DFT results

According to r2SCAN, Zr2Ru (Cmcm) has a DOS at EF of 0.68 per eV per atom.

According to r2SCAN, ScPdZn2 (Fm-3m) has a DOS at EF of 0.37 per eV per atom.

According to r2SCAN+rVV10, Pd2RhTe6 (C2/m) has a DOS at EF of 0.40 per eV per atom.

According to r2SCAN, ZrRhIn5 (P4/mmm) has a DOS at EF of 0.36 per eV per atom.

At the r2SCAN level, LaRh5As2 (Immm) shows a DOS at EF of 0.56 per eV per atom.

At the r2SCAN level, nickel triphosphide (Im-3) shows a DOS at EF of 0.48 per eV per atom.

At the r2SCAN+rVV10 level, Ba4Pt (P2/m) shows a DOS at EF of 0.50 per eV per atom.

At the r2SCAN+rVV10 level, BaEuMgSb2 (Cmc2_1) shows a DOS at EF of 0.095 per eV per atom.

At the r2SCAN level, NiPS (Pmn2_1) shows a DOS at EF of 0.49 per eV per atom.

According to r2SCAN, Ca2Mg5Zn4 (Immm) has a DOS at EF of 0.44 per eV per atom.

According to r2SCAN, Nb2WFe5B2 (P4/mbm) has a DOS at EF of 0.49 per eV per atom.

At the r2SCAN+U level, Ni2V8O15 (C2/c) shows a DOS at EF of 0.14 per eV per atom.

At the r2SCAN level, Mg3RhSn (Cmcm) shows a DOS at EF of 0.40 per eV per atom.

According to r2SCAN, In4GaSn4 (P2/m) has a DOS at EF of 0.51 per eV per atom.

According to r2SCAN, Ca6Pd2Ag (Immm) has a DOS at EF of 0.56 per eV per atom.

According to r2SCAN, ZrCu4Zn5 (P4/mmm) has a DOS at EF of 0.37 per eV per atom.